According to DFT (PBEsol), a SnS-type SnGeSSe monolayer with Ge and S on top and Sn and Se on the bottom (nonpolar reference, at the polar phase's lattice) (remark: not checked against measurements) has an energy difference ΔE relative to the polar phase of 199.90 meV per 4-atom cell.
At the r2SCAN ΔSCF on r2SCAN+rVV10 geometries level, a surface Ga atom (bonded to 3 N, and to O of the adsorbate; level with the adsorbate-free surface's top heavy atom) beside intact adsorbed AlMe2(OiPr) on bare GaN(10-10) (coverage 1.01 per nm²) (remark: its lab check passed, but had no case like this; at best metastable, as a reacted form is lower) shows a gallium 2p3/2 core-electron binding energy shift (ΔCEBE) from the same level in the substrate of 0.16 eV, a Ga 2p3/2 CLS in the initial-state approximation, relative to the substrate peak of -0.09 eV and a relaxation contribution to the Ga 2p3/2 chemical shift with respect to the substrate peak of 0.25 eV.
At the HSE06 on r2SCAN+rVV10 geometries level, a single layer of NbOI₂-structured NbOFCl with Cl and F alternating on the bridging sites and the metal atoms paired across Cl (optimized from a polar starting geometry) (remark: not checked against measurements; another form is lower than the polar one) shows a theoretical band-gap energy of 1.74 eV.
According to G0W0@ωB97X-D3(BJ)//ωB97X-D3(BJ), gaseous Ru(C4H6)(CO)2 (name: (butadiene)dicarbonylruthenium) (remark: not checked against measurements) has an ionization energy of occupied level 7, counted from the highest, degenerate levels grouped of 13.2 eV, an ionization energy of occupied level 8, counted from the highest, degenerate levels grouped of 13.5 eV, an ionization energy of occupied level 9, counted from the highest, degenerate levels grouped of 14.0 eV, an ionization energy of occupied level 10, counted from the highest, degenerate levels grouped of 15.0 eV, an ionization energy of occupied level 11, counted from the highest, degenerate levels grouped of 15.2 eV and an ionization energy of occupied level 12, counted from the highest, degenerate levels grouped of 15.5 eV.
At the rev-vdW-DF2 level, an ordered monolayer of the thiol C18H38S (R-SH → RS* + H*, R = octadecyl, H* on a surface anion) on clean β-Ga₂O₃ (010) surface (remark: not checked against measurements; the uncoated surface has a lower, rebuilt form; a small difference, which magnifies errors) shows a reaction energy ΔE_r per molecule inserted into the monolayer (from 2.91 to 4.37 molecules/nm², negative if downhill) of -2.6 eV.
At the ωB97M-V//ωB97X-D3(BJ) level, gaseous Zr(GeH3)(NMe2)3 (name: tris(dimethylamido)(germyl)zirconium) shows a Zr 4d AO contribution to the excess-electron MO (optimized anion) of 85 %, a H 1s AO contribution to the excess-electron MO (optimized anion) of 5 %, a share of the attached electron's orbital in the relaxed anion not accounted for by the isolated atoms' occupied shells of 4 % and an RMS radius of the excess-electron orbital in the relaxed anion of 1.8 Å.
At the DFT (r2SCAN) level, an O atom (bonded to 1 In and 3 Zn; 3.20 Å from the defect) at an O vacancy with one H 3.4 Å away (charge -1; as H on metal; the missing O was bonded to 3 In and 1 Zn; the metals nearest to the vacant site are Zn at 1.6 Å, In at 1.9 Å, In at 1.9 Å, In at 2.8 Å and In at 3.4 Å) in amorphous In-Zn oxide (In:Zn = 1:1) (remark: not checked against measurements; a learned potential made the glass; it may ionize in a larger cell; metals trap two of the electrons, and in HSE06 such forms are almost never as stable as charge +1; without the cell's charged background, about 0.2 eV higher per unit of positive charge; with the core hole its sign may differ) shows an initial-state O 1s binding energy relative to the average for oxygen in the defect-free film of -0.07 eV and an initial-state O 1s core-level binding energy shift relative to the same atom in the defect-free structure of -0.13 eV.
According to PBEsol on r2SCAN geometries, the recoil ejection of F from the surface of surface of amorphous HfO₂, initially bare, with 0.8 HF per nm² added (primary knock-on atom F, 0.21 Å deeper than the outermost atom, 1 F–Hf bond to the slab, directed along the normal toward vacuum, 1.19 nm² cell, 0 K) (remark: not checked against measurements; a learned potential made the glass) has a rigid dissociation energy for loss of neutral F (no atoms relaxed) of 7.52 eV.